[r2SCAN] Tl4Al4P4SbAs3 [P3m1]: energy relative to the composition-weighted average of TlAlPAs and TlAlPSb in their P3m1 forms = 5.103 meV atom⁻¹
[r2SCAN] Tl4Al4P4Sb3As [P3m1] (remark: doubtful: the cell and its end members may not have kept one structure): energy relative to the composition-weighted average of TlAlPAs and TlAlPSb in their P3m1 forms = 5.408 meV atom⁻¹